{"compound": "AlLaLi₂Te₄", "space_group": "P2/m, #10", "method": "PBEsol", "remark": "without LO-TO splitting", "highest phonon wavenumber at q = 0 (without LO–TO splitting) [cm^-1]": 308}
{"compound": "BiHf₂Ir₂Sb", "space_group": "P-4m2, #115", "method": "MACE-MPA-0 (machine-learned potential)", "formation energy referenced to the F-43m phases of HfIrSb and HfIrBi [meV/atom]": 3.228}
{"compound": "Br₆GeK₂Pb", "space_group": "R3, #146", "system": "under an applied pressure of 1.5 GPa", "method": "r2SCAN", "calculated minimum direct band gap [eV]": 2.041}
{"compound": "AgCa", "space_group": "Cmcm, #63", "system": "same cell size and shape as YAg", "method": "optB88-vdW", "calculated electronic band gap [eV]": 0.00}